Calculated properties

crystal, symmetry, case, theory, frequency below which heat is carried (50%) [cm-1], frequency below which heat is carried (90%) [cm-1]
cubic PRhTe, #198, at a temperature of 300 K, r²SCAN, 68, 125
L12 Co3V, -, at a temperature of 300 K, r²SCAN, 173, 225
orthorhombic ordered Ga0.2Al0.8Sb, #44, at a temperature of 300 K, r2SCAN+rVV10, 39, 90
trigonal O2SeY2, #164, at a temperature of 600 K, r²SCAN, 95, 156
Fe3O2(PO4)2, P21/c, at 300 K, r2SCAN+U, 61, 187
rhombohedral BaMo2NiO8, #148, at a temperature of 600 K, r2SCAN+U, 47, 313
monoclinic CrKP2S7, #5, at a temperature of 300 K, r²SCAN, 62, 260
Ni3Mo2O8(TeO3), C2/m, at 600 K, r2SCAN+U, 57, 133
Heusler Co2FeSi, -, at a temperature of 300 K, r²SCAN, 157, 256
half-Heusler LuPtSb, -, at a temperature of 300 K, r²SCAN, 56, 126
hexagonal CuLa3S7Si, #173, at a temperature of 300 K, r²SCAN, 40, 96
orthorhombic AgLa2S5Y, #36, at a temperature of 300 K, r²SCAN, 72, 142